At the PBEsol level, the Ti-Nb-Mo compound TiNb2Mo6 in P-1, #2 shows a K_0 of 238 GPa. At the GAM level, a neutral Cu interstitial in Ba2ZrTiO6 in Fm-3m (30-atom cell, from the pure elements) (remark: doubtful: it includes the strain energy of another functional's geometry) shows a defect formation enthalpy ΔH_f of 5.4 eV. At the HSE06+D3 level, a two-dimensional crystal of CdI2-type SiS2 in P-3m1, #164 (1L) shows a conduction band minimum below the vacuum level of 4.7 eV. At the r²SCAN level, the (100) surface of scandium manganese ruthenium silicide ScMnRuSi2 in I-4m2, #119 (5.8 Å thick film) shows a theoretical band gap E_g of 0.0 eV. According to HSE06, the ruthenium oxide RuO3 in P6322, #182 has a theoretical band gap E_g of 0.0 eV. At the PBEsol level, a neutral vacancy on the platinum sublattice (V(Pt)) in Sr-Pt-Al compound Sr2PtAl in R3m, #160 (relative to the pure elements, supercell of 28 atoms) shows a defect formation enthalpy ΔH_f of 2.9 eV. At the optB88-vdW level, Si substituting for P in BaNbP2O8 in P-3m1 (1 in 6) shows a density of electronic states g(E) within roughly 0.4 eV on either side of the Fermi level of 0.333 states/eV per atom. At the MS0 level, the (110) surface of Ir-Rh compound IrRh in Pmmn, #59 (11.0 Å thick film) shows a density of electronic states g(E) within roughly 0.2 eV on either side of the Fermi level of 1.187 states/eV per atom. At the SevenNet-0 (machine-learned potential) level, Ba2CaLa3Ge3Sn3 in C2 shows an aggregate shear-wave velocity V_S of 1.463 km s⁻¹ and an elastic Debye temperature θ_D of 154.4 K. According to LDA, Cs2GeCl5Br in I4mm, #107 has a conduction-band effective mass of 0.63 m0. At the r²SCAN level, the (001) surface of titanium nickel phosphide TiNi4P2 in P42/mnm, #136 (3.5 Å thick film) shows a density of electronic states g(E) within roughly 0.2 eV on either side of the Fermi level of 0.969 states/eV per atom. According to HSE06, indium replacing silicon (In(Si)) (site 1 of 10) in GeSi13C2 in Cm, #8 (site fraction 1/26) has a density of electronic states g(E) within roughly 0.4 eV on either side of the Fermi level of 0.080 states/eV per atom. According to HSE06, the (100) surface of europium rhodium silicide EuRhSi3 in I4mm, #107 (6.2 Å thick film) has a total magnetic moment per atom of 1.4 μB per atom. According to r²SCAN, the (001) surface of nickel tin arsenide Ni5SnAs2 in Immm, #71 (5.6 Å thick film) has a density of electronic states g(E) within roughly 0.2 eV on either side of the Fermi level of 0.822 states/eV per atom. At the HSE06 level, a neutral copper-on-germanium antisite (Cu(Ge)) in copper germanide Cu3Ge in P63/mmc, #194 (supercell size: 24 atoms) shows a density of electronic states g(E) within roughly 0.4 eV on either side of the Fermi level of 0.218 states/eV per atom. At the r²SCAN level, a neutral vacancy on the antimony sublattice (V(Sb)) (7-fold site) in barium calcium indium antimonide Ba2CaIn2Sb4 in C2/m, #12 (supercell size: 36 atoms) shows an average displacement of first-nearest-neighbor atoms away from the defect site of -0.148 Å and a maximum host-atom displacement of 0.582 Å. At the r²SCAN level, the (110) surface of PdAuSn in I4mm (15.0 Å film) shows a ⟨d_NN⟩ of 2.768 Å, a slab thickness between the outermost nuclei of 13.12 Å and a minimum interatomic distance of 2.701 Å. At the HSE06 level, the (010) surface of Bi2InSbTe6 in Imm2, #44 (12.7 Å thick film) shows a density of electronic states g(E) within roughly 0.2 eV on either side of the Fermi level of 0.397 states/eV per atom. At the r²SCAN level, the Ti-Ag-Al compound TiAgAl2 in P4mm, #99 shows a density of electronic states g(E) within roughly 0.4 eV on either side of the Fermi level of 0.484 states/eV per atom. According to MACE-MPA-0 (machine-learned potential), the hafnium selenide Hf4Se in I-42d, #122 has a ΔE_f of -0.4 eV per atom. According to HSE06, the (010) surface of Ca2AlGeAs in P21/m (4.2 Å film) has a ⟨d_NN⟩ of 2.583 Å, a slab thickness between the outermost nuclei of 2.425 Å and a minimum interatomic distance of 2.378 Å. At the r²SCAN level, GaAl2BAs4 in Pmm2, #25 shows a lattice constant a of 3.833 Å, a b lattice parameter of 7.714 Å and a lattice constant c of 5.516 Å. According to PBEsol, vanadium replacing niobium in Hf-Nb-Mo compound HfNb2Mo in P4/mmm, #123 (site fraction 1/16) has a density of electronic states g(E) within roughly 0.4 eV on either side of the Fermi level of 1.170 states/eV per atom. According to PBEsol, a neutral Se vacancy in Pd2AgSe4 in Fd-3m (56-atom cell, from the pure elements) (remark: doubtful) has a defect formation enthalpy ΔH_f of 1.5 eV. According to r²SCAN, the (110) surface of Au-Ag-In compound Au7Ag2In2 in C2/m, #12 (6.2 Å thick film) has a theoretical band gap E_g of 0.0 eV. According to r²SCAN+D3(BJ)+SOC, the (100) surface of magnesium hafnium titanium nitride Mg3Hf2TiN6 in C2/m, #12 (13.2 Å thick film) has a conduction band minimum below the vacuum level of 2.8 eV. At the PBEsol level, a neutral vacancy on the hafnium sublattice (V(Hf)) in Hf-Zr-Mo-Rh compound HfZrMoRh in P4mm, #99 (relative to the pure elements, supercell of 32 atoms) shows a defect formation enthalpy ΔH_f of 4.5 eV. At the rSCAN level, chlorine replacing oxygen (Cl(O)) (site 1 of 3) in strontium niobium oxide SrNb2O6 in C2/m, #12 (site fraction 1/18) shows a total magnetic moment per cell of 1 Bohr magnetons and a largest local magnetic moment (spin contribution) of 0.794 Bohr magnetons. According to MEAM (force field), Ni5Al in Pmmn (remark: doubtful: it relaxed to a cell whose proportions differ from the given one's by over 8%) has a shear modulus (VRH average) of 101.5 GPa, a polycrystalline Young's modulus (Hill) of 256.9 GPa, a ν_VRH of 0.265, a v_L (polycrystal) of 6.346 km s⁻¹, an aggregate shear-wave velocity V_S of 3.587 km s⁻¹ and an elastic Debye temperature θ_D of 530.2 K. According to r²SCAN, Rb2VF2Cl4 in C2/m, #12 (remark: doubtful) has a harmonic mean of the directional hole effective masses of 4.149 m0. At the r²SCAN level, neutral interstitial krypton (Kr(i)) in Au-In compound Au4In in C2/m, #12 (supercell of 30 atoms, under indium-rich conditions) shows a defect formation enthalpy ΔH_f of 5.9 eV. At the WC level, antimony replacing silicon (Sb(Si)) in Pd3Ni3GeSi2 in P31m, #157 (site fraction 1/6) shows a density of electronic states g(E) within roughly 0.4 eV on either side of the Fermi level of 0.250 states/eV per atom.